| formula | space group | case | functional | remark | result |
|---|---|---|---|---|---|
| GaRhIrTi | I-4m2 | - | DFT (r2SCAN) | - | enthalpy of formation -0.93 eV/atom |
| PbRuNbLi | F-43m | - | DFT (LDA) | - | second-order elastic constant C<sub>44</sub> 71.24 GPa; ν<sub>H</sub> 0.343; longitudinal wave velocity of the polycrystalline aggregate 4.728 km s⁻¹; aggregate shear-wave velocity V<sub>S</sub> 2.313 km s⁻¹; Θ<sub>D</sub> (elastic) 309.6 K |
| CaSbAsO<sub>6</sub> | P312 | - | DD-RSH-CAM | - | calculated electronic band gap 6.87 eV |
| Al2SSe2 | Cc | -1% uniaxial strain along [001] | DD-RSH-CAM | - | calculated minimum direct band gap 4.200 eV |
| GaHf<sub>2</sub>C | R3m | at 4 GPa | DFT (r2SCAN) | - | mean atomic volume 15.8 Å^3/atom |
| C<sub>4</sub>H<sub>9</sub>PO<sub>4</sub>Se | Pc | - | HSE06+D3 | - | calculated electronic band gap 4.99 eV |
| Ni3AgSn2Sb | Cm | at 16 GPa | DFT (r2SCAN) | - | density of electronic states g(E) within roughly 0.2 eV on either side of the Fermi level 0.366 states/eV per atom |
| MgPb<sub>3</sub>O | Pm-3m | - | DFT-PBEsol | - | enthalpy of formation -0.30 eV/atom |
| AlRe<sub>8</sub>Ti<sub>3</sub> | P3m1 | - | PET-OMat-S (machine-learned potential) | - | mean atomic volume 16.4 Å^3/atom |
| GaNiPtRh | F-43m | - | PET-OMat-S (machine-learned potential) | without LO-TO splitting | highest phonon wavenumber at q = 0 (without LO–TO splitting) 205 cm^-1 |
| C32H26P2O4 | P-1 | - | rVV10 | - | frequency of the lowest Γ-point optical mode (negative values denote imaginary frequencies) 42.77 cm^-1 |
| AlCuZr | Imma | ε_[010] = +3%, uniaxial | DFT (r2SCAN) | - | density of electronic states g(E) within roughly 0.2 eV on either side of the Fermi level 1.089 states/eV per atom; total energy per atom referenced to zero strain 9.035 meV atom⁻¹; uniaxial normal stress (compression negative) 5.885 GPa |